At the DFT (r2SCAN) level, PdAu3Ga2 [C2/m] shows a N(E<sub>F</sub>) with SOC of 0.27 per eV per atom.

According to r²SCAN+U, Sr4Ti3TaO12 [Im-3m] has a N(E<sub>F</sub>) with SOC of 0.15 per eV per atom.

According to DFT (r2SCAN), PdPtGa [#62] has a N(E<sub>F</sub>) with SOC of 0.43 per eV per atom.

At the DFT (r2SCAN) level, Ba5Al5Sb [P-6m2] shows a N(E<sub>F</sub>) with SOC of 0.19 per eV per atom.

According to DFT (r2SCAN), Y<sub>2</sub>Pd<sub>3</sub>AuSn<sub>4</sub> [#115] has a N(E<sub>F</sub>) with SOC of 0.40 per eV per atom.

At the DFT (r2SCAN) level, Sc2Au4ZnGa [R-3m] shows a N(E<sub>F</sub>) with SOC of 0.42 per eV per atom.

At the DFT (r2SCAN) level, PtSi [#129] shows a N(E<sub>F</sub>) with SOC of 0.11 per eV per atom and an atomization energy per atom with SOC of 5.49 eV/atom.

At the DFT (r2SCAN) level, Ag<sub>4</sub>Au<sub>7</sub>Ga [#2] shows a N(E<sub>F</sub>) with SOC of 0.25 per eV per atom.

According to DFT (r2SCAN), SrAgAuAl<sub>2</sub> [#44] has a N(E<sub>F</sub>) with SOC of 0.39 per eV per atom.

At the DFT (r2SCAN) level, CuAg<sub>2</sub>Au [#99] shows a N(E<sub>F</sub>) with SOC of 0.27 per eV per atom.

At the DFT (r2SCAN) level, Zr<sub>4</sub>SnN<sub>2</sub>S [#187] shows a N(E<sub>F</sub>) with SOC of 0.51 per eV per atom.

According to DFT (r2SCAN), Ag<sub>5</sub>Au<sub>12</sub>Al<sub>2</sub> [#71] has a N(E<sub>F</sub>) with SOC of 0.28 per eV per atom.

At the DFT (r2SCAN) level, CeRhIrGe<sub>2</sub> [#129] shows a N(E<sub>F</sub>) with SOC of 0.70 per eV per atom.

At the DFT (r2SCAN) level, YScAu<sub>2</sub>Ge<sub>2</sub> [#156] shows a N(E<sub>F</sub>) with SOC of 0.15 per eV per atom.

At the DFT (r2SCAN) level, CaPa2F11 [Ibam] shows a N(E<sub>F</sub>) with SOC of 0.58 per eV per atom.

According to r²SCAN+rVV10, La<sub>3</sub>BiN [#221] has a N(E<sub>F</sub>) with SOC of 0.79 per eV per atom.